DFT results

## hexagonal Al₃Ir in P6₃/mmc, no. 194, geometry optimized at the r²SCAN level
DFT-r2SCAN results
product ρλ of resistivity and mean free path (constant mean free path, along a): 34.6 ×10⁻¹⁶ Ω m²
product ρλ of resistivity and mean free path (constant mean free path, along c): 19.7 ×10⁻¹⁶ Ω m²
product ρλ of resistivity and mean free path (constant mean free path, from the conductivity's mean over directions): 27.6 ×10⁻¹⁶ Ω m²

## SrAu5 in P6/mmm
TASK results
remark: not checked against measurements
product ρλ of resistivity and mean free path (constant mean free path, along a): 15.8 ×10⁻¹⁶ Ω m²
product ρλ of resistivity and mean free path (constant mean free path, along c): 8.37 ×10⁻¹⁶ Ω m²
product ρλ of resistivity and mean free path (constant mean free path, averaged over directions): 12.2 ×10⁻¹⁶ Ω m²

## CaCu5-type SrCu5 in P6/mmm
TASK results
remark: not checked against measurements
product ρλ of resistivity and mean free path (constant mean free path, along a): 15.6 ×10⁻¹⁶ Ω m²
product ρλ of resistivity and mean free path (constant mean free path, along c): 7.02 ×10⁻¹⁶ Ω m²
product ρλ of resistivity and mean free path (constant mean free path, averaged over directions): 11.1 ×10⁻¹⁶ Ω m²

## MoSi2-type Ti₂Zn, geometry optimized at the r²SCAN level
DFT-HSE06 results
product ρλ of resistivity and mean free path (constant mean free path, along a): 10.5 ×10⁻¹⁶ Ω m²
product ρλ of resistivity and mean free path (constant mean free path, along c): 16.7 ×10⁻¹⁶ Ω m²
product ρλ of resistivity and mean free path (constant mean free path, from the conductivity's mean over directions): 12.0 ×10⁻¹⁶ Ω m²

## tetragonal Pd₅SeTl in P4/mmm, no. 123, geometry optimized at the r²SCAN level
DFT-r2SCAN results
product ρλ of resistivity and mean free path (constant mean free path, along a): 19.4 ×10⁻¹⁶ Ω m²
product ρλ of resistivity and mean free path (constant mean free path, along c): 19.3 ×10⁻¹⁶ Ω m²
product ρλ of resistivity and mean free path (constant mean free path, from the conductivity's mean over directions): 19.3 ×10⁻¹⁶ Ω m²

## delta-AuSn
RPBE results
remark: not checked against measurements
product ρλ of resistivity and mean free path (constant mean free path, along a): 10.9 ×10⁻¹⁶ Ω m²
product ρλ of resistivity and mean free path (constant mean free path, along c): 13.1 ×10⁻¹⁶ Ω m²
product ρλ of resistivity and mean free path (constant mean free path, averaged over directions): 11.5 ×10⁻¹⁶ Ω m²

## PbTaS2 in P63/mmc, r2SCAN structure
DFT-r2SCAN results
product ρλ of resistivity and mean free path (constant mean free path, along a): 16.7 ×10⁻¹⁶ Ω m²
product ρλ of resistivity and mean free path (constant mean free path, along c): 47.9 ×10⁻¹⁶ Ω m²
product ρλ of resistivity and mean free path (constant mean free path, from the conductivity's mean over directions): 21.3 ×10⁻¹⁶ Ω m²

## orthorhombic AuY in Cmcm, no. 63, r²SCAN geometry, a < c < b setting
r2SCAN + spin-orbit coupling results
product ρλ of resistivity and mean free path (constant mean free path, along a): 14.4 ×10⁻¹⁶ Ω m²
product ρλ of resistivity and mean free path (constant mean free path, along b): 21.5 ×10⁻¹⁶ Ω m²
product ρλ of resistivity and mean free path (constant mean free path, along c): 19.6 ×10⁻¹⁶ Ω m²
product ρλ of resistivity and mean free path (constant mean free path, from the conductivity's mean over directions): 18.0 ×10⁻¹⁶ Ω m²

## orthorhombic Pd₂SiY in Pnma, no. 62, crystal structure from r²SCAN, lattice constants ordered c < b < a
LAK results
product ρλ of resistivity and mean free path (constant mean free path, along a): 30.4 ×10⁻¹⁶ Ω m²
product ρλ of resistivity and mean free path (constant mean free path, along b): 18.9 ×10⁻¹⁶ Ω m²
product ρλ of resistivity and mean free path (constant mean free path, along c): 52.8 ×10⁻¹⁶ Ω m²
product ρλ of resistivity and mean free path (constant mean free path, from the conductivity's mean over directions): 28.7 ×10⁻¹⁶ Ω m²

## Nb3Te in Pm-3n, r2SCAN structure
DFT-HSE06 results
product ρλ of resistivity and mean free path (constant mean free path): 13.2 ×10⁻¹⁶ Ω m²

## B2 osmium monosilicide
TASK results
remark: not checked against measurements
product ρλ of resistivity and mean free path (constant mean free path): 18.3 ×10⁻¹⁶ Ω m²

## hexagonal NiPPd in P6̄2m, no. 189, geometry optimized at the r²SCAN level
DFT-r2SCAN results
product ρλ of resistivity and mean free path (constant mean free path, along a): 12.7 ×10⁻¹⁶ Ω m²
product ρλ of resistivity and mean free path (constant mean free path, along c): 11.7 ×10⁻¹⁶ Ω m²
product ρλ of resistivity and mean free path (constant mean free path, from the conductivity's mean over directions): 12.4 ×10⁻¹⁶ Ω m²

## tetragonal BaMgSi in P4/nmm, no. 129, geometry optimized at the r²SCAN level
LAK results
remark: its Fermi surface is small, so slight doping could change this greatly
product ρλ of resistivity and mean free path (constant mean free path, along a): 151 ×10⁻¹⁶ Ω m²
product ρλ of resistivity and mean free path (constant mean free path, along c): 344 ×10⁻¹⁶ Ω m²
product ρλ of resistivity and mean free path (constant mean free path, from the conductivity's mean over directions): 185 ×10⁻¹⁶ Ω m²

## triclinic O₄PbPt₂ in P1̄, no. 2, r2SCAN-relaxed structure, a < b < c
DFT-r2SCAN results
product ρλ of resistivity and mean free path (constant mean free path, from the conductivity's mean over directions): 28.5 ×10⁻¹⁶ Ω m²

## orthorhombic NiPSc in Pnma, no. 62, geometry optimized at the r²SCAN level, axis convention b < a < c
LAK results
remark: its Fermi surface is small, so slight doping could change this greatly
product ρλ of resistivity and mean free path (constant mean free path, along a): 481 ×10⁻¹⁶ Ω m²
product ρλ of resistivity and mean free path (constant mean free path, along b): 177 ×10⁻¹⁶ Ω m²
product ρλ of resistivity and mean free path (constant mean free path, along c): 388 ×10⁻¹⁶ Ω m²
product ρλ of resistivity and mean free path (constant mean free path, from the conductivity's mean over directions): 291 ×10⁻¹⁶ Ω m²

## orthorhombic CaCd₂ in Imma, no. 74, r2SCAN-relaxed structure, a < b < c
DFT-PBEsol results
product ρλ of resistivity and mean free path (constant mean free path, along a): 15.4 ×10⁻¹⁶ Ω m²
product ρλ of resistivity and mean free path (constant mean free path, along b): 13.5 ×10⁻¹⁶ Ω m²
product ρλ of resistivity and mean free path (constant mean free path, along c): 14.0 ×10⁻¹⁶ Ω m²
product ρλ of resistivity and mean free path (constant mean free path, from the conductivity's mean over directions): 14.3 ×10⁻¹⁶ Ω m²